Computed values

1. rock-salt PbSe in Fm-3m, Ta substituting for Pb, 1 in 16: PBEsol (remark: doubtful: the moment doesn't fit the electron count, so bands are partly filled on this k-mesh) total spin moment per cell 1.999 μ_B, maximum local spin moment 0.717 μ_B
2. Cu₂MnSiSe₄ in Pmn2₁, substitutional Pd impurity at the Cu site (PdCu), 1 out of 8: r2SCANh (remark: doubtful) theoretical largest energy gap near the Fermi level 0.951 eV
3. La₂AgSi₂ in C2/m: MS-PBEl (remark: doubtful: it includes the strain energy of another functional's geometry) formation energy from the elements -0.60 eV/atom
4. chalcopyrite-type ZnSiP₂: LDA formation energy from the elements -0.34 eV/atom; vs experiment: formation enthalpy = -123.9 kJ/mol
5. Ba₂Pt₃AgSn₄ in P4̄m2, neutral Pt vacancy (VPt) (5-fold site), 30-atom supercell: HSE06 density of states N(E) averaged over approximately EF ± 0.4 eV 0.430 states/eV per atom
6. Zr3CuAl3Si2 in P31m, Zn substituting for Al, 1 in 9: N12 (remark: doubtful: it includes the strain energy of another functional's geometry) substitutional energy 0.35 eV
7. Nb₂Al₃ in C2/m, (100) surface, d_slab = 6.9 Å: MS1 (remark: doubtful: it includes the strain energy of another functional's geometry) γ_surf 1.87 J/m2
8. MoVS₃Te in P3m1: rVV10 density of states N(E) averaged over approximately EF ± 0.4 eV 0.342 states/eV per atom, spin polarization near EF -32.63 %, G_VRH 28.15 GPa, Young's modulus (Voigt–Reuss–Hill average) 71.35 GPa, elastic stiffness constant C11 161.0 GPa, elastic stiffness constant C12 46.77 GPa